DFT results

intermetallic FeNi₅ (0 1 0) (Cmmm), 20.8 Å slab by r2SCAN -> computed E_g 0.00 eV
LiSrZnF₆ (lithium strontium zinc fluoride) (P312) by r2SCAN+D4+SOC -> DOS within ~0.2 eV of E_F 1.035 states/eV per atom